1. low-density amorphous form of SiO$_2$, one Cl2 molecule: PBE0-D3(BJ) on r2SCAN+rVV10 geometries (remark: not checked against measurements; the glass is a bond-switching model) barrier to permeation (highest point of the easiest path through the glass, relative to the free gas, median over 5 cells) -0.09 eV, barrier to diffusion (highest point of the easiest path through the glass, relative to the lowest site, median over 5 cells) 0.41 eV
2. amorphous organosilicate dielectric (SiCOH) containing one -CH3 group per silicon atom (simulated as Si$_{22}$C$_{22}$O$_{33}$H$_{66}$), one NH3 molecule, at one supercell's bottleneck, with a closest H–H contact of 2.21 Å and its centre 1.79 Å from the nearest atom of the empty host: r2SCAN on r2SCAN+rVV10 geometries (remark: not checked against measurements; the glass is a bond-switching model; what the saddle joins is unconfirmed; the barrier is only a lower bound for its path; a lower path may be missing) barrier to permeation (highest point of the easiest path through the glass, relative to the free gas) 0.20 eV, barrier to diffusion (highest point of the easiest path through the glass, relative to the lowest site) 0.47 eV
3. organosilicate glass (SiCOH) with 25% of its bridges as Si-CH$_2$-Si (Si$_{32}$C$_{16}$O$_{48}$H$_{32}$ model), one Ne atom, at the bottleneck of one simulation cell, centered 1.85 Å from the nearest atom of the unperturbed glass, shortest guest–host contact Ne···H 2.07 Å: PBE0-D3(BJ) on r2SCAN+rVV10 geometries (remark: not checked against measurements; the glass is a bond-switching model) barrier to permeation (highest point of the easiest path through the glass, relative to the free gas) 0.11 eV, barrier to diffusion (highest point of the easiest path through the glass, relative to the lowest site) 0.15 eV
4. non-crystalline SiOCN with 11 atom % H (represented by Si$_{40}$O$_{40}$N$_{18}$C$_{10}$H$_{14}$), one Kr atom, site: bottleneck of one cell, ring atoms: 8 Si, 1 C, 2 N, 5 O, center to nearest atom of undisturbed glass: 2.12 Å, closest contact: Kr–H 2.40 Å: PBE0-D3(BJ) on r2SCAN+rVV10 geometries (remark: not checked against measurements; the glass is a bond-switching model) barrier to permeation (highest point of the easiest path through the glass, relative to the free gas) 0.80 eV, barrier to diffusion (highest point of the easiest path through the glass, relative to the lowest site) 1.07 eV
5. borophosphosilicate glass (Si$_{28}$B$_6$P$_4$O$_{75}$, B:P:Si = 3:2:14), one Ne atom, bottleneck ring of one model cell (5 Si, 1 B, 1 P, 7 O), center-to-nearest-atom distance 2.04 Å in the undisturbed glass, minimum contact distance 2.45 Å (Ne···O): PBE0-D3(BJ) on r2SCAN+rVV10 geometries (remark: not checked against measurements; the glass is a bond-switching model; the top is approximate, as no saddle converged) barrier to permeation (highest point of the easiest path through the glass, relative to the free gas) 0.38 eV, barrier to diffusion (highest point of the easiest path through the glass, relative to the lowest site) 0.46 eV
6. amorphous Si4O5N2, one H2 molecule: r2SCAN+rVV10 (remark: not checked against measurements; a learned potential made the glass; in some cells the top is approximate, as no saddle converged) barrier to permeation (highest point of the easiest path through the glass, relative to the free gas, median over 5 cells) 0.58 eV, barrier to permeation with zero-point energy (highest point of the easiest path through the glass, relative to the free gas, median over 5 cells) 0.73 eV, barrier to diffusion (highest point of the easiest path through the glass, relative to the lowest site, median over 5 cells) 0.72 eV, barrier to diffusion with zero-point energy (highest point of the easiest path through the glass, relative to the lowest site, median over 5 cells) 0.80 eV
7. methyl-terminated OSG (SiCOH) with Me/Si ≈ 0.67 (Si$_{27}$C$_{18}$O$_{45}$H$_{54}$ cell), one H2O molecule, single-cell bottleneck, ring: 7 Si + 7 O, centre to nearest atom of unperturbed glass: 2.22 Å, shortest contact: H–H 1.95 Å: r2SCAN on r2SCAN+rVV10 geometries (remark: not checked against measurements; the glass is a bond-switching model; a lower path may be missing) barrier to permeation (highest point of the easiest path through the glass, relative to the free gas) 0.24 eV, barrier to diffusion (highest point of the easiest path through the glass, relative to the lowest site) 0.57 eV
8. phosphosilicate glass (PSG) with P:Si = 1:8 (Si$_{32}$P$_4$O$_{74}$ model), one CH4 molecule: r2SCAN on r2SCAN+rVV10 geometries (remark: not checked against measurements; the glass is a bond-switching model; in some cells the gas only turns or shifts at the saddle, or counted from a lower form of the glass, or one of the path's saddles is unconfirmed, so the barrier may be too low) barrier to permeation (highest point of the easiest path through the glass, relative to the free gas, median over 5 cells) 1.55 eV, barrier to diffusion (highest point of the easiest path through the glass, relative to the lowest site, median over 5 cells) 1.59 eV